First-principles data

Crystal; Space group; Method; Plasma frequency ωp of the free electrons [eV]
AlCa2Mg3; P6_3/mmc; r²SCAN, from the optical spectrum; 3.37
Cs3PtAu2; P63/mmc; r²SCAN+rVV10, from the optical spectrum; 3.32